DFT results

r2SCAN predicts that Ca2AgAu in Amm2 has a nearest-neighbour Ag–Au distance of 2.86 Å, a nearest-neighbour Ca–Ag distance of 3.14 Å and a nearest-neighbour Ca–Au distance of 3.14 Å. r²SCAN+rVV10 gives C4H16B10 in C2/c, #15 a nearest-neighbour C–H distance of 1.08 Å, a nearest-neighbour H–B distance of 1.19 Å and a nearest-neighbour C–B distance of 1.57 Å.